Computed values

Q: What does r2SCAN+U give for CuFe5O8 (F-43m)?
A: The effective density of valence states at 300 K is 2.9e+20 per cm³, the distance to the next valence band of its spin is 0.00 eV and the distance to the valence top of the other spin is 0.26 eV.

Task: estimate the r2SCAN+rVV10 result for cesium plutonyl chloride (C2/m).
Answer: effective density of valence states at 300 K 8.7e+19 per cm³, distance to the next valence band of its spin 0.38 eV and distance to the valence top of the other spin 0.45 eV

Q: What does r2SCAN+U give for Bi3LaMn4O12 (Pm)?
A: The effective density of valence states at 300 K is 1.5e+20 per cm³, the distance to the next valence band of its spin is 0.36 eV and the distance to the valence top of the other spin is 0.84 eV.

Task: estimate the r2SCAN+U+rVV10 result for Cl7Cs3Mn (P4/mbm).
Answer: effective density of valence states at 300 K 1.7e+21 per cm³, distance to the next valence band of its spin 0.00 eV and distance to the valence top of the other spin 0.01 eV

Task: estimate the r2SCAN+rVV10 result for BiCeCl6 (C2/m).
Answer: effective density of valence states at 300 K 3.4e+21 per cm³, distance to the next valence band of its spin 2.14 eV and distance to the valence top of the other spin 2.13 eV

Q: What does r2SCAN give for Ce3NbO4S3 (Pbam)?
A: The effective density of valence states at 300 K is 7e+20 per cm³, the distance to the next valence band of its spin is 0.00 eV and the distance to the valence top of the other spin is 2.19 eV.

Q: What does r2SCAN give for O8Pa2PuSr (I-4m2)?
A: The effective density of valence states at 300 K is 1.1e+20 per cm³, the distance to the next valence band of its spin is 0.32 eV and the distance to the valence top of the other spin is 1.06 eV.

Q: What does r2SCAN give for Cs3EuF7 (Cm)?
A: The effective density of valence states at 300 K is 7.6e+20 per cm³, the distance to the next valence band of its spin is 0.01 eV and the distance to the valence top of the other spin is 0.13 eV.

Q: What does r2SCAN+rVV10 give for Cs2Ce2PaS6 (C2/m)?
A: The effective density of valence states at 300 K is 4.7e+20 per cm³, the distance to the next valence band of its spin is 0.20 eV and the distance to the valence top of the other spin is 2.34 eV.

Q: What does r2SCAN+U give for FeGa2SnO6 (P1)?
A: The effective density of valence states at 300 K is 1.9e+21 per cm³, the distance to the next valence band of its spin is 2.31 eV and the distance to the valence top of the other spin is 1.10 eV.

Task: estimate the r2SCAN result for O24P6Sb5 (P1).
Answer: effective density of valence states at 300 K 7.4e+20 per cm³, distance to the next valence band of its spin 0.85 eV and distance to the valence top of the other spin 0.91 eV

Task: estimate the r2SCAN+rVV10 result for Ba2CrS4 (Pnma).
Answer: effective density of valence states at 300 K 3.8e+19 per cm³, distance to the next valence band of its spin 0.00 eV and distance to the valence top of the other spin 0.98 eV